Computed values

formula, case, functional, remark, equilibrium charge state with E_F = E_VBM of InP [e], stable charge q at the InP conduction-band edge Fermi level position [e]
P substituting for In near the interface of Al₂O₃ with In-terminated InP(001), "0.9 Å into the InP from interface 1, the upper cation-terminated (001) face of InP against Al2O3, at a site bonded to 2 O + 2 P", HISS, one site in one model; shallow levels aren't counted; includes a wider rearrangement of the stack, 2, 0.00